Simulation summary

TaNb2W3(110) surface (P4/mmm), 9.1 Å slab by HSE06 => mean density of states in a window of roughly ±0.2 eV centred on EF 0.649 states/eV per atom